With r2SCAN+U, we obtain for MnFeP4O12 (manganese iron cyclotetraphosphate) in C2/c, no. 15 a V_zz(Mn) of 1.95 ×10²¹ V/m², a Mn quadrupolar asymmetry parameter η_Q of 0.60, an unsigned quadrupole coupling constant (QCC) of Mn of 15.6 MHz, a frequency of the uppermost Mn NQR line of 4.41 MHz, a V_zz(Fe) of 16.8 ×10²¹ V/m² and a Fe quadrupolar asymmetry parameter η_Q of 0.10.